Q: What does r²SCAN give for a free-standing [111] nanowire (d = 0.81 nm) of IrAl (space group Pm-3m, #221) (wire stoichiometry Al₁₀Ir₁₀, 20 atoms in the 1D unit cell) (remark: this method missed its lab check on elements' work functions)?
A: The workfunction ϕ is 4.75 eV.

Task: estimate the DD-PBE0 on r2SCAN geometries result for an added Cu atom in hydrogenated amorphous silicon carbide with 42% H (SiC:H) (q = +1, EF = Eg/2 above the VBM, average of the lowest-energy sites of all cells) (remark: not checked against measurements; the glass is a bond-switching model).
Answer: solution energy (atomic Cu reference) -0.89 eV

Q: What does rev-vdW-DF2 give for H₂O on Si-terminated Mo₅Si₃(110)?
A: The vibrational zero-point energy change accompanying adsorption is 0.07 eV, the net QTAIM charge on the adsorbate is -0.02 e, the ΔWF on adsorption, 1.01 nm² per adsorbate is -0.43 eV and the highest adsorbate normal-mode frequency (harmonic approximation) is 3575 1/cm.

Task: estimate the r2SCAN ΔSCF on r2SCAN+rVV10 geometries result for an N atom (in C9H17HfN2O3; bonded to 2 C and Hf; accepting an H bond from O; one of 2 alike) of the adsorbed product of the step O-Hf(C5H5)(NMe2)2* + O3 → O-Hf(C5H5)(NMe2)(NMeCH2-OOOH)* (earlier: HfCp(NMe2)3 binds at O-H and loses NMe2 as HNMe2) on low-cristobalite SiO₂ (101) facet terminated by single silanols at 4.9/nm² (θ = 0.61 nm⁻²) (remark: its lab check passed, but had no case like this; the product may have lower forms).
Answer: N 1s binding energy (referenced to the vacuum level of the adsorbate-free surface, calibrated to one measured line) 403.66 eV

Q: What does r²SCAN give for a free-standing [100] nanowire (d = 0.57 nm) of Au (space group Fm-3m, #225) (6 atoms per period) (remark: not checked against measurements; partly reconstructed from the ideal cut)?
A: The per-atom excess energy E_exc vs. bulk (0 K) is 0.911 eV per atom and the (E − E_bulk)/A at 0 K (A the nominal surface area) is 1.18 J m-2.

Task: estimate the r2SCAN+rVV10//rev-vdW-DF2 result for the reaction cyclo[CCHCHCHCHCHCHCH]* → CHCHCHCHCCHCHCH* on Al-terminated θ-CuAl2(001) (remark: not checked against measurements).
Answer: reaction energy at infinite separation of the adsorbed species -0.56 eV

Q: What does PBE0-D3(BJ)//ωB97X-D3(BJ) give for the dissociative attachment of a free electron to SbHCl (gas phase, products SbH⁻ and Cl) (remark: not checked against measurements)?
A: The thermodynamic threshold energy at 0 K is 1.93 eV.

Q: What does PBEsol ΔSCF on r2SCAN+rVV10 geometries give for a surface Ni atom (bonded to 5 Si, and to 2 Si of the adsorbate; 0.3 Å above the adsorbate-free surface's top heavy atom) beside intact adsorbed Si2H6 on pristine (010) facet of Pnma NiSi (smallest lattice constant b) (θ = 0.89 nm⁻²) (remark: its lab check passed, but had no case like this; the thin slab distorts; the surface is metastable, as it has a lower form; its calibration, in a metal, may not carry over; at best metastable, as a reacted form is lower)?
A: The Fermi-referenced Ni 2p3/2 XPS binding energy calibrated to a single measured peak is 853.43 eV.